Computed values

subsurface H interstitial in Ir(100), 1.7 H atoms/nm², most stable site 2.15 to 4.3 Å deep by BEEF-vdW on rescaled rev-vdW-DF2 geometries (remark: the same calculation in rev-vdW-DF2 missed its lab check on pure metals; the real surface reconstructs, unlike this one) -> ΔE<sub>abs</sub> for ½ H<sub>2</sub>(g) → H(abs) (exothermic negative) 1.08 eV